At the LDA level, the (110) surface of BN (F-43m) shows a surface energy of 3.48 J/m².

According to r2SCAN, the (1-10) surface of Cs4Sc2S5 (P-1) has a surface energy of 0.13 J/m².